DFT results

Mg2SiO4 (magnesium orthosilicate) in #70, (010) slab, 4.7 Å film / optB88-vdW (remark: doubtful: it includes the strain energy of another functional's geometry) / specific surface energy: 0.9 J/m2
O4TaV (010) surface in #14, 4.7 Å film / DFT (LDA) / specific surface energy: 1.6 J/m2
Ca3W2N6 in I4/mmm, (101) surface, 7.6 Å film / DFT-PBEsol / specific surface energy: 1.1 J/m2
NiMoO4 (nickel molybdate) in #63, (110) slab, 9.4 Å film / optB88-vdW (remark: doubtful: it includes the strain energy of another functional's geometry) / specific surface energy: 2.3 J/m2
NbV2 (10-10) surface in #194, 13.1 Å film / DFT (r2SCAN) / specific surface energy: 2.7 J/m2
MgSr5 (10-10) surface in #189, 18.2 Å film / hybrid DFT (HSE06) (remark: doubtful: it includes the strain energy of another functional's geometry) / specific surface energy: 0.4 J/m2
Cl6HgRbTl (11-20) surface in #149, 3.4 Å film / hybrid DFT (HSE06) (remark: doubtful: it includes the strain energy of another functional's geometry) / specific surface energy: 0.1 J/m2
Co2P2Zr (100) surface in #139, 3.7 Å film / DFT (r2SCAN) (remark: doubtful: it includes the strain energy of another functional's geometry) / specific surface energy: 1.9 J/m2
Ag3PTe4 (100) surface in #31, 8.7 Å film / DFT-PBEsol / specific surface energy: 0.2 J/m2
SrPO3F in P21/c, (001) surface, 10.3 Å film / DFT-PBEsol / specific surface energy: 0.3 J/m2
SrCaAg2As2 in P-3m1, (11-20) surface, 11.1 Å film / MS1 (remark: doubtful: it includes the strain energy of another functional's geometry) / specific surface energy: 0.8 J/m2
La2Cu3Al in P63/mmc, (10-10) surface, 14.4 Å film / r2SCAN+SOC (remark: doubtful: it includes the strain energy of another functional's geometry) / specific surface energy: 1.0 J/m2
TiMnRuSn in F-43m, (110) surface, 6.5 Å film / DFT (LDA) (remark: doubtful: it includes the strain energy of another functional's geometry) / specific surface energy: 2.2 J/m2
TaMoSi2C4 in P3m1, (11-20) surface, 7.8 Å film / DFT (r2SCAN) / specific surface energy: 2.1 J/m2
Pt7Ga2Sn in I4/mmm, (100) surface, 6.1 Å film / DFT-PBEsol / specific surface energy: 1.8 J/m2
Mg2CdSe3 in Cc, (010) surface, 19.0 Å film / PET-OMAD-S+D3(BJ) (machine-learned potential) / specific surface energy: 0.6 J/m2
AlCoCuTa (110) surface in #99, 8.0 Å film / DFT-PBEsol / specific surface energy: 2.1 J/m2
MoMn2Al in Fm-3m, (110) surface, 8.2 Å film / DFT (r2SCAN) (remark: doubtful) / specific surface energy: 2.0 J/m2
LaGa2Ge2 in P-3m1, (11-20) surface, 6.6 Å film / DFT (r2SCAN) / specific surface energy: 0.8 J/m2
CuLuSi (11-20) surface in #194, 8.1 Å film / hybrid DFT (HSE06) (remark: doubtful: it includes the strain energy of another functional's geometry) / specific surface energy: 1.7 J/m2
Rh3W (100) surface in #59, 6.5 Å film / DFT-PBEsol / specific surface energy: 2.8 J/m2
As2STi5 (010) surface in #55, 15.1 Å film / DFT-PBEsol / specific surface energy: 2.1 J/m2
Au5Cu6Pt (001) surface in #71, 17.7 Å film / PET-OMat-S (machine-learned potential) / specific surface energy: 1.2 J/m2
Sc2Y3 (11-20) surface in #166, 3.4 Å film / DFT-PBEsol / specific surface energy: 1.3 J/m2